First-principles data

We ran a mean-field microkinetic model on rev-vdW-DF2 (worse than guessing on published processes) on thermal ALD of Ir on Ir(111) from IrCp(CO)2, then O3 (doses: 10 Pa for 2 s then 100 Pa for 10 s, with 5 s purges) (remark: this model missed its lab check; the precursor already loosens a ligand as it lands; the model has no sink for the precursor's carbon, so any that stays limits growth; saturation is unsure, as dense layers rebuild the surface; no growth of Ir, with solid IrO2 favoured; that may be false, as this functional puts deposition too far uphill) and found that its net number of Ir atoms deposited per unit area per cycle at 100 °C is 0.00 atoms/nm² and its net number of Ir atoms deposited per unit area per cycle at 200 °C is 0.00 atoms/nm².